Simulation summary

Y-Zr-In compound YZrIn in #107 by r2SCAN -> resistivity from phonons at 300 K (in the basal plane) 36.81 μΩ cm, resistivity from phonons at 300 K (along c) 78.90 μΩ cm, electron-phonon coupling constant λ 0.469, electrons' mean free path at 300 K 3.999 nm
Ti2VB2 in P4/mbm by BEEF-vdW -> volume 11.1 Å³/atom